Calculated properties

CsRb2Ag3As2 (cesium rubidium silver arsenide) in R-3m, #166 | r²SCAN | me*: 0.32 m_e
Au2CuAsO4 in P1, #1 | r²SCAN (remark: doubtful: the gap is so narrow that the bands may be inverted) | me*: 0.72 m_e
C6H5NO3 in P21/m, at 4 GPa | rev-vdW-DF2 | me*: 1.60 m_e
Pb2Mg2SSe3 in P4mm, #99, under 3 GPa | mTASK | me*: 0.32 m_e
Rb2ScSbS4 in P2/m, #10 | r²SCAN (remark: doubtful) | me*: 0.83 m_e
Ba2AlNbO6 (barium aluminum niobium oxide) in Fm-3m, #225 | HSE (remark: doubtful) | me*: 0.97 m_e
MgGa2SnN4 (magnesium gallium tin nitride) in Pmm2, #25 | DFT-LDA | me*: 0.12 m_e
HfNb3O6 in R-3 | GGA-PBEsol (remark: doubtful) | me*: 2.43 m_e